| formula | space group | case | theory | E_vac − E_F [eV] |
|---|---|---|---|---|
| (0 1 0) Ta2NbN3 surface | Imm2 | 13.5 Å thick | DFT-PBEsol | 4.55 |